Br4Cs2Sr (space group I4/mmm, tetragonal) / r2SCAN / shear modulus 6 GPa / Young's modulus 17 GPa
Hg2SiTe4 (space group I-4, tetragonal) / r2SCAN+rVV10 / shear modulus 17 GPa / Young's modulus 44 GPa